First-principles data

| crystal | space group | case | theory | remark | result |
|---|---|---|---|---|---|
| 4H-SiC | P6_3mc | F interstitial defect, 4H polytype, charge -1, C3v symmetry, local vibrational mode: the highest of 2 found about its light atoms, mostly of atoms other than the defect's F | RPBE at r2SCAN's lattice | further local modes may be missing; may lie within the host's longitudinal optical band | harmonic wavenumber 964 cm^-1 |
| hydrogen interstitial (H_i) in amorphous In-Zn oxide with In:Zn = 1:3 | - | structure 2, 153 atoms per cell | HSE06 (relaxed in HSE06) + transition-state theory with r2SCAN prefactors | a learned potential made the glass; the activation energy is too high, to judge by measurements | Ea from an Arrhenius fit of the defect diffusivity over 100–400 °C, charge state +1 1.51 eV; log10 of the frequency factor D0 for diffusion in cm²/s, charge +1, 100–400 °C -0.4 |